compound, symmetry, case, theory, remark, average electron effective mass [m_e], expt.
Ag2As2AuK3, P2_1/m, -, GGA-PBEsol, -, 0.22, -
CSe2, P4_2/mnm, at 4 gigapascals, HSE06+D3, -, 0.57, -
AlBaFO4Sr2, I4/mcm, (110) in-plane biaxial strain of -2.4%, r²SCAN+D3(BJ)-ATM, -, 1.11, -
wurtzite-derived BeN2Si, -, (001) in-plane biaxial strain of -1.5%, rSCAN, -, 0.47, -
δ-GaSe, -, "+3% shear, axes [1-100] and [11-20]", r²SCAN+D3(BJ), -, 0.36, unstrained GaSe (phase not stated): electron mass = 1.6 m_e (along c)
C22H10Cl4N2, P-1, at 6 GPa, rVV10, -, 1.03, -
MgSSe4Zn4, R3m, -, WC, -, 0.12, -
C15H30InN3O3S3, P-1, -, rVV10, doubtful: the cell isn't fully relaxed, 5.78, -